Computed values

Task: estimate the r²SCAN result for Hg2MnAs2O9 in I4cm.
Answer: calculated gap between filled and empty bands at the mesh's k-points, which can be wider than the band gap (0 if under 0.1 eV) 0.29 eV